DFT results

According to r2SCAN+rVV10, ZnSbO3F (space group Pca2_1) has an energy of formation of -1.8 eV per atom.

At the r2SCAN level, HfK2O3 (space group Cmcm) shows an energy of formation of -2.7 eV per atom.

According to r2SCAN, AlCr4B5 (space group Cmcm) has an energy of formation of -0.4 eV per atom.

According to r2SCAN, Hf3Ge (space group P4_2/n) has an energy of formation of -0.5 eV per atom.

At the r2SCAN level, Ga3In8Pd2Ni26MgN8 (space group Pm) shows an energy of formation of -0.2 eV per atom.

At the r2SCAN level, GaCoFeGe (space group F-43m) shows an energy of formation of 0.1 eV per atom.

At the r2SCAN+rVV10 level, Rb2Mg17Te18 (space group P-4m2) shows an energy of formation of -1.0 eV per atom.

At the r2SCAN level, ThZr2O6 (space group P-31m) shows an energy of formation of -3.8 eV per atom.

According to HSEsol, CuLa15O24 (space group I4/m) has an energy of formation of -3.4 eV per atom.

At the r2SCAN+rVV10 level, Cd7TcAs16 (space group I222) shows an energy of formation of 0.0 eV per atom.

At the r2SCAN+U+rVV10 level, Co2MoO7Te (space group R3) shows an energy of formation of -1.5 eV per atom.

According to r2SCAN+rVV10, Zn(OH)Cl (space group P63mc) has an energy of formation of -1.4 eV per atom.

At the MS2 level, AgPt7Y6 (space group R-3) shows an energy of formation of -1.0 eV per atom.

According to r2SCAN, lithium titanosilicate (Li2TiSiO5) (space group P4/nmm) has an energy of formation of -2.9 eV per atom.

According to r2SCAN+rVV10, PrC12Br2 (space group C2/m) has an energy of formation of -0.4 eV per atom.

According to r2SCAN, Ruddlesden–Popper GTOS has an energy of formation of -3.2 eV per atom.

At the r2SCAN level, AlGa7P8 (space group F-43m) shows an energy of formation of -0.5 eV per atom.

According to r2SCAN, Pd2Zr2Sc (space group I4/mmm) has an energy of formation of -0.7 eV per atom.

At the PBE0 level, PbSb2O6-type CaSb2O6 (space group P-31m) shows an energy of formation of -1.9 eV per atom.

At the r2SCAN+rVV10 level, Ag2BaSiSe4 (space group P3_121) shows an energy of formation of -0.9 eV per atom.

According to r2SCAN, AuScS2 (space group R-3m) has an energy of formation of -1.4 eV per atom.

According to r2SCAN+rVV10, Sb3O4F7 (space group P21/m) has an energy of formation of -2.0 eV per atom.

At the HSEsol level, Zn30OTe23S6 (space group P1) shows an energy of formation of -0.6 eV per atom.

According to r2SCAN, Ca4Rh3H12 (space group Im-3m) has an energy of formation of -0.7 eV per atom.